DFT results

Task: estimate the ωB97X-D3(BJ) result for gaseous ICl2⁻ (singlet, anion of: iodine dichloride).
Answer: central atom–ligand distance d(I–Cl) 2.544 Å and Cl–I–Cl valence angle 180 deg